Simulation summary

PET-OMAD-S (machine-learned potential) gives the (010) surface of Sn2In2Ag5 in #2 (5.1 Å thick) a surface energy of 0.63 J/m2.
rVV10 gives TaHf3S2Te5Se in #6 a heat of formation of -0.89 eV atom⁻¹.
DFT-LDA gives neutral C_i in Y5CS5 in #2 (supercell of 33 atoms) a density of states within about 0.4 eV of the Fermi energy of 0.151 states/eV per atom.
DFT (PBEsol) predicts that ZnZr2Si in #38 has a min. optical phonon freq. at Γ (imag. as negative) of 137.2 cm^-1.
PBEsol+DMFT predicts that Sr2TaTiNi2As4 in C222 has a calculated E_gap of 0.00 eV.
r2SCAN-L predicts that ZrHfSe2Te2 in #156 has a density of states within about 0.4 eV of the Fermi energy of 0.221 states/eV per atom.
HSE06 hybrid DFT predicts that the (100) surface of InZrSc in #107 (6.6 Å thick) has a calculated E_gap of 0.00 eV.
r2SCAN meta-GGA gives the (101) surface of SnAu4Y in #123 (13.5 Å thick) a mean NN distance of 2.898 Å, a vertical distance between the film's topmost and bottommost nuclei of 12.13 Å and a minimum interatomic distance of 2.857 Å.
DFT (PBEsol) predicts that the (101) surface of In4Pd in #125 (4.3 Å thick) has a mean NN distance of 2.680 Å, a vertical distance between the film's topmost and bottommost nuclei of 4.492 Å and a minimum interatomic distance of 2.639 Å.
DFT (PBEsol) gives Al2GaAsSb2 in #119 a transverse acoustic velocity v_T in polycrystalline form of 2.671 km/s and a Debye temperature Θ_D from the average sound velocity of 295.7 K.
SOGGA gives vanadium substituting for Sn in Ruddlesden-Popper SnBa2O4 in #139 (on 1 of 5 sublattice sites) a net μ_spin per cell of 0.999 μB and a largest local magnetic moment (spin contribution) of 0.926 μB.
HSE06 hybrid DFT predicts that Ti_Nb in MoW4Nb2Ta in #47 (on 1 of 8 sublattice sites) has a substitution energy of 0.26 eV.